First-principles data

compound; system; functional; remark; Gibbs energy of the first transition state relative to the separated reactants (Sn-Cl forms, 25 °C) [kJ/mol]
aqueous cleavage of the Sn-O bond of Sn(CH3)(OH)2-OSn(OH)2CH3 (a cluster model of a tin-oxo resist) by Cl⁻; 3 further explicit waters, etchant at 1 mol/L, a path on which the metal first binds the new group; ωB97M-V/C-PCM//B3LYP-D4; "this method missed its lab check; in ωB97M-V/SMD it lies below a neighboring minimum, so is no barrier from that side; includes the metal's uptake of water; the metal may hold too few waters; forms with a further bridge, which can be much lower, were left out"; -8.1